DFT results

## Na₆SbBi [P6̄m2], +2% axial strain along [0001] at fixed cross-section
PET-MAD-S 1.6 (machine-learned potential) results
lowest optical phonon at the zone centre (negative if imaginary): 46.22 cm⁻¹

## YAlGa4N6 [Cm]
SevenNet-l3i5 (machine-learned potential) results
lowest optical phonon at the zone centre (negative if imaginary): 131.0 cm⁻¹

## In₇NP₆ [Imm2]
PET-MAD-S 1.6+D3(BJ) (machine-learned potential) results
lowest optical phonon at the zone centre (negative if imaginary): 42.71 cm⁻¹

## Nb₂YbO₆ [P4/mmm]
MACE-MPA-0 (machine-learned potential) results
lowest optical phonon at the zone centre (negative if imaginary): -145.5 cm⁻¹

## InB₃Al₂N₆ [P3m1]
SevenNet-0 (machine-learned potential) results
lowest optical phonon at the zone centre (negative if imaginary): 69.58 cm⁻¹

## scandia [R3̄c], uniaxial [11̄00] strain of -1%
DFT-PBEsol results
lowest optical phonon at the zone centre (negative if imaginary): 204.4 cm⁻¹

## trinickel silicide [Pm3̄m], (001) biaxial strain, ε = +1%
PET-OMat-S (machine-learned potential) results
lowest optical phonon at the zone centre (negative if imaginary): 185.0 cm⁻¹

## ordered Hg₀.₅Zn₀.₅Te [P6₃mc]
MACE-MPA-0 (machine-learned potential) results
lowest optical phonon at the zone centre (negative if imaginary): 22.00 cm⁻¹

## CdVN2 [R-3m]
MACE-MPA-0 (machine-learned potential) results
lowest optical phonon at the zone centre (negative if imaginary): -158.9 cm⁻¹

## MgIn2TiS6 [R3]
PET-OMat-S (machine-learned potential) results
lowest optical phonon at the zone centre (negative if imaginary): 64.31 cm⁻¹

## ordered Zn₀.₅Hg₀.₅S₀.₅Se₀.₅ [R3m]
MACE-MPA-0 (machine-learned potential) results
lowest optical phonon at the zone centre (negative if imaginary): 36.29 cm⁻¹

## cubic SrTiO3 [Pm-3m]
DFT (LDA) results
remark: doubtful
lowest optical phonon at the zone centre (negative if imaginary): 61.37 cm⁻¹

## 2H-zinc(II) selenide, (0001) biaxial strain, ε = +3%
PET-MAD-S 1.6 (machine-learned potential) results
lowest optical phonon at the zone centre (negative if imaginary): 54.97 cm⁻¹

## MgO, sheet
MACE-MPA-0 (machine-learned potential) results
lowest optical phonon at the zone centre (negative if imaginary): 220.5 cm⁻¹

## Ga2PAs [P3m1], at 3 GPa
GFN1-xTB (tight binding) results
lowest optical phonon at the zone centre (negative if imaginary): 54.32 cm⁻¹

## AuBr, sheet
DFT-PBE results
lowest optical phonon at the zone centre (negative if imaginary): 31.22 cm⁻¹

## chalcopyrite silver gallium telluride
PET-OMAD-S (machine-learned potential) results
lowest optical phonon at the zone centre (negative if imaginary): 31.52 cm⁻¹

## YGa2AlO6 [Cm]
SevenNet-0 (machine-learned potential) results
lowest optical phonon at the zone centre (negative if imaginary): 79.11 cm⁻¹

## ordered Ge₀.₉Si₀.₁ [R3m]
GFN1-xTB (tight binding) results
lowest optical phonon at the zone centre (negative if imaginary): 38.24 cm⁻¹

## HgGeNAs [P3m1], fixed HgSiNAs cell
PET-OMAD-S (machine-learned potential) results
lowest optical phonon at the zone centre (negative if imaginary): 43.16 cm⁻¹

## ordered In₀.₅Al₀.₅N [P3m1], (0001) biaxial strain, ε = +1.5%
r2SCAN+D3(BJ) results
lowest optical phonon at the zone centre (negative if imaginary): 154.6 cm⁻¹
mean electronic relative permittivity: 5.604
long-wavelength refractive index (mean over directions): 2.367

## TaWSi₂ [Pmc2₁]
MACE-MPA-0 (machine-learned potential) results
lowest optical phonon at the zone centre (negative if imaginary): 48.69 cm⁻¹

## chalcopyrite copper indium diselenide, uniaxial [001] strain of -1%
DFT-PBE results
lowest optical phonon at the zone centre (negative if imaginary): 56.30 cm⁻¹

## SnInCu [Cm]
PET-OMat-S (machine-learned potential) results
lowest optical phonon at the zone centre (negative if imaginary): 51.63 cm⁻¹